According to r2SCAN+rVV10, a free-standing α-PbO2-type (Pbcn) TiO2(110) slab with 4 cation layers (indexing cell 4.5 Å × 5.5 Å × 4.9 Å, H2O uptake of 3 per 35 Å² per side) (remark: not checked against measurements) has a surface stress σs parallel to the 4.88 Å side of the cell (+ tensile, − compressive) of -0.34 N/m, a surface stress ⊥ 4.88 Å cell edge (+ tensile, − compressive) of -0.04 N/m and an absolute shear surface stress along the 4.88 Å lattice vector of 0.07 N/m.